Within PBEsol, the (110) facet of rock-salt MgS (14.6 Å thin film) is found to have a calculated smallest direct gap of 1.765 eV.
Au₃Cu₅Sn₈ (P2/m) was studied in PET-MAD-S 1.6 (machine-learned potential), where its bulk modulus equals 83 GPa.